{"formula": "Al2O3 on (001) silicon", "case": "Al atom (bonded to 4 O at 1.72 to 1.95 Å; 3.6 Å from the defect's centre; 3.0 Å into the amorphous Al2O3 from the interface) at a Si dangling bond (backed by two Si and one O) (charge +1; 0.1 Å into the Si from the interface) in a stack", "xc": "HSE06", "remark": "one small model of the interface", "ground-state IAO charge of Al [e]": 1.39}